According to HISS, a molybdenum interstitial (Mo_i) in monoclinic HfO2 (space group P21/c) (total magnetization (μB): 1 for q = +3, 2 for q = +2, metastable minimum for q = +3) has a generalised configuration coordinate offset ΔQ between the +3 and +2 charge states of 2.00 amu^½ Å and a largest shift in atomic position between the relaxed +3 and +2 charge states of 0.10 angstrom.
According to HSE, Sb on N's site in β-Si3N4 (space group P63/m) (charge +1, spin 1/2, on the N site with 3 Si at a mean 1.74 Å, about Cs symmetry, nucleus: N with 3 Si at 1.72 to 1.76 Å, 2.87 Å from the atom with the most spin, mean of 2 alike) (remark: this charge is never the stable one) has a ¹⁴N isotropic hyperfine coupling constant of 12.2 MHz, a ¹⁴N dipolar HFCC A_dip (A∥ = A_iso + 2A_dip) of 2.69 MHz, a ¹⁴N nuclear quadrupole coupling constant of -2.46 MHz, an EFG asymmetry (Vxx − Vyy)/Vzz of 0.40, a Voronoi spin population of the atom of 0.052 electrons and a l = 0 projected spin population in the atom's PAW sphere of 0.004 electrons.